Simulation summary

BaGaPt [P2_13], neutral Ba self-interstitial, 24-atom supercell, referenced to the pure elements by optB88-vdW (remark: doubtful: it includes the strain energy of another functional's geometry) -> defect formation energy 2.12 eV